Computed values

- cubic boron phosphide, Pb on the B site (Pb_B): r²SCAN distance from the Pb atom to its nearest neighbour, P (charge +1) 2.35 Å, displacement of the Pb atom from the lattice site (charge +1) 0.08 Å, distance from the Pb atom to its nearest neighbour, P (charge 0) 2.37 Å, displacement of the Pb atom from the lattice site (charge 0) 0.10 Å